PbHgNa$_2$ (Cmcm, no. 63)
functional: r2SCAN+rVV10
mass per unit volume: 6.75 g/cc
decomposition energy (negative if stable): 27 meV/atom
cohesive energy per atom: 1.75 eV atom⁻¹
DOS at the Fermi level: 0.25 per eV per atom

Zn$_2$Cu$_3$Li (P$\bar{6}$2m, no. 189)
functional: DFT-r2SCAN
mass per unit volume: 7.40 g/cc
decomposition energy (negative if stable): 32 meV/atom
cohesive energy per atom: 2.79 eV atom⁻¹
DOS at the Fermi level: 0.26 per eV per atom

AlCu$_2$ (P$\bar{6}$2m, no. 189)
functional: DFT-r2SCAN
mass per unit volume: 6.84 g/cc
cohesive energy per atom: 3.97 eV atom⁻¹
DOS at the Fermi level: 0.249 per eV per atom

ScLuSe$_2$ (P4/mmm, no. 123)
functional: DFT-r2SCAN
mass per unit volume: 7.36 g/cc
decomposition energy (negative if stable): 41 meV/atom
cohesive energy per atom: 5.13 eV atom⁻¹
DOS at the Fermi level: 0.55 per eV per atom

Cd2PCl2 (P21/c)
functional: r2SCAN+rVV10
mass per unit volume: 4.61 g/cc
decomposition energy (negative if stable): 18 meV/atom
cohesive energy per atom: 2.68 eV atom⁻¹

VBaKO$_4$ (Pnma, no. 62)
functional: DFT-r2SCAN
mass per unit volume: 4.07 g/cc
decomposition energy (negative if stable): -26 meV/atom
cohesive energy per atom: 5.57 eV atom⁻¹

SnMgNa$_2$Te$_4$ (I$\bar{4}$2m, no. 121)
functional: r2SCAN+rVV10
mass per unit volume: 4.74 g/cc
decomposition energy (negative if stable): 12 meV/atom
cohesive energy per atom: 2.96 eV atom⁻¹

BaHgSn (P63mc)
functional: r2SCAN+rVV10
mass per unit volume: 7.58 g/cc
decomposition energy (negative if stable): -26 meV/atom
cohesive energy per atom: 2.86 eV atom⁻¹
DOS at the Fermi level: 0.08 per eV per atom

CdMgO$_2$ (R$\bar{3}$m, no. 166)
functional: DFT-r2SCAN
mass per unit volume: 6.27 g/cc
decomposition energy (negative if stable): 59 meV/atom
cohesive energy per atom: 4.17 eV atom⁻¹

Bi$_2$Ca$_2$Sr (P$\bar{3}$m1, no. 164)
functional: r2SCAN+rVV10
mass per unit volume: 5.18 g/cc
decomposition energy (negative if stable): -13 meV/atom
cohesive energy per atom: 3.38 eV atom⁻¹

LiGe2As3 (Cc)
functional: r2SCAN+D4
mass per unit volume: 4.62 g/cc

elpasolite YNaCs$_2$Cl$_6$
functional: DFT-r2SCAN
mass per unit volume: 3.16 g/cc
decomposition energy (negative if stable): -27 meV/atom
cohesive energy per atom: 3.91 eV atom⁻¹

ThRaTe$_4$ (P2$_1$, no. 4)
functional: r2SCAN+rVV10
mass per unit volume: 7.70 g/cc
decomposition energy (negative if stable): -13 meV/atom
cohesive energy per atom: 4.45 eV atom⁻¹

Bi2Te5O13 (P-1)
functional: r2SCAN+rVV10
mass per unit volume: 6.68 g/cc
decomposition energy (negative if stable): 5 meV/atom
cohesive energy per atom: 3.95 eV atom⁻¹

Ti$_2$NiS$_4$ (Fd$\bar{3}$m, no. 227)
functional: DFT-r2SCAN
mass per unit volume: 3.92 g/cc
decomposition energy (negative if stable): -2 meV/atom
cohesive energy per atom: 5.03 eV atom⁻¹
DOS at the Fermi level: 0.25 per eV per atom

AlCo$_2$Ca$_2$C (Immm, no. 71)
functional: DFT-r2SCAN
mass per unit volume: 3.68 g/cc
decomposition energy (negative if stable): 117 meV/atom
cohesive energy per atom: 4.28 eV atom⁻¹
DOS at the Fermi level: 0.59 per eV per atom

TaI2Br2 (Immm)
functional: optB86b-vdW
mass per unit volume: 6.09 g/cc
decomposition energy (negative if stable): -12 meV/atom

MnMoP (Pnma, no. 62)
functional: DFT-r2SCAN
mass per unit volume: 7.92 g/cc
cohesive energy per atom: 4.59 eV atom⁻¹
DOS at the Fermi level: 0.445 per eV per atom

AlBiTe (P3m1, no. 156)
functional: r2SCAN+D4
mass per unit volume: 5.80 g/cc

WLiNa$_3$O$_5$ (P$\bar{1}$, no. 2)
functional: DFT-r2SCAN
mass per unit volume: 4.98 g/cc
decomposition energy (negative if stable): -2 meV/atom
cohesive energy per atom: 4.93 eV atom⁻¹

Nd$_4$CN$_3$ (Pm$\bar{3}$m, no. 221)
functional: r2SCAN+rVV10
mass per unit volume: 7.51 g/cc
decomposition energy (negative if stable): 136 meV/atom
DOS at the Fermi level: 0.36 per eV per atom

SrHF (P$\bar{6}$2m, no. 189)
functional: optB86b-vdW
mass per unit volume: 3.97 g/cc
decomposition energy (negative if stable): 25 meV/atom

PtGeSe (R3, no. 146)
functional: r2SCAN+rVV10
mass per unit volume: 10.45 g/cc
decomposition energy (negative if stable): 6 meV/atom
cohesive energy per atom: 4.91 eV atom⁻¹
expt.: PtGeSe (orthorhombic, Pca21): density 10.52 g/cm³ (X-ray density)

GaAg$_2$TlTe$_4$ (I$\bar{4}$, no. 82)
functional: r2SCAN+rVV10
mass per unit volume: 6.43 g/cc
decomposition energy (negative if stable): 45 meV/atom
cohesive energy per atom: 2.92 eV atom⁻¹

CuLaTeS (P2$_1$/c, no. 14)
functional: DFT-r2SCAN
mass per unit volume: 6.33 g/cc
decomposition energy (negative if stable): -10 meV/atom
cohesive energy per atom: 4.77 eV atom⁻¹

ZrPH (F-43m)
functional: DFT-r2SCAN
mass per unit volume: 5.26 g/cc
cohesive energy per atom: 4.31 eV atom⁻¹
DOS at the Fermi level: 0.383 per eV per atom

PdTeS (Cc, no. 9)
functional: r2SCAN+rVV10
mass per unit volume: 6.88 g/cc
decomposition energy (negative if stable): 29 meV/atom
cohesive energy per atom: 3.66 eV atom⁻¹

BaCdAlH (P4/nmm)
functional: rev-vdW-DF2
mass per unit volume: 4.90 g/cc
DOS at the Fermi level: 0.371 per eV per atom

Nb$_2$Ti (I4/mmm, no. 139)
functional: DFT-r2SCAN
mass per unit volume: 7.32 g/cc
decomposition energy (negative if stable): 55 meV/atom
cohesive energy per atom: 5.79 eV atom⁻¹
DOS at the Fermi level: 1.88 per eV per atom

Zr$_2$CBi$_2$ (R$\bar{3}$m, no. 166)
functional: r2SCAN+rVV10
mass per unit volume: 8.99 g/cc
decomposition energy (negative if stable): 73 meV/atom
cohesive energy per atom: 5.56 eV atom⁻¹
DOS at the Fermi level: 0.48 per eV per atom

SbP (Fm$\bar{3}$m, no. 225)
functional: DFT-r2SCAN
mass per unit volume: 5.78 g/cc
decomposition energy (negative if stable): 162 meV/atom
cohesive energy per atom: 2.80 eV atom⁻¹
DOS at the Fermi level: 0.32 per eV per atom

ZnCoNb$_4$ (P4/mcc, no. 124)
functional: DFT-PBEsol
mass per unit volume: 8.69 g/cc
DOS at the Fermi level: 0.96 per eV per atom